First-principles data

Crystal, Space group, Theory, Result, measured
tetragonal lead tungsten oxide, -, DFT (r2SCAN), density 8.36 g/cm³; energy above competing phases -66 meV/atom; cohesive energy 5.78 eV/atom, density 8.28 g/cm³ (tetragonal)
Li4Zn5Si3, P-6m2, DFT-PBEsol, density 4.18 g/cm³; states at Fermi level 0.23 per eV per atom, -
WTi2C2N, P63/mmc, DFT (r2SCAN), density 8.86 g/cm³; energy above competing phases 37 meV/atom; cohesive energy 7.25 eV/atom; states at Fermi level 0.50 per eV per atom, -
Al4P2S3, Cc, DFT (r2SCAN), density 2.29 g/cm³; energy above competing phases 9 meV/atom; cohesive energy 4.35 eV/atom, -
SrCa2Cu2N3, I4/mmm, DFT (r2SCAN), density 4.28 g/cm³; cohesive energy 4.14 eV/atom; states at Fermi level 0.338 per eV per atom, -
PdRhTiSc, F-43m, DFT-PBEsol, density 7.94 g/cm³; states at Fermi level 1.06 per eV per atom, -
AlCuGe2As4, I-4, r²SCAN+rVV10, density 5.07 g/cm³; energy above competing phases 4 meV/atom; cohesive energy 3.72 eV/atom, -
WTeBr4, I4, r²SCAN+D4, density 5.14 g/cm³; energy above competing phases 63 meV/atom, -
HfSeS, P3m1, rev-vdW-DF2, density 6.82 g/cm³; energy above competing phases 1 meV/atom, -
LiRh2Sn, Fm-3m, DFT-PBE, density 9.25 g/cm³; energy above competing phases -172 meV/atom; cohesive energy 4.61 eV/atom; states at Fermi level 0.33 per eV per atom, -
RuYSiF, P4/nmm, DFT-PBE, density 6.06 g/cm³; energy above competing phases 128 meV/atom; cohesive energy 5.99 eV/atom; states at Fermi level 0.36 per eV per atom, -
Na2KB3O6, P21/c, DFT (r2SCAN), density 2.44 g/cm³; energy above competing phases 15 meV/atom; cohesive energy 5.65 eV/atom, -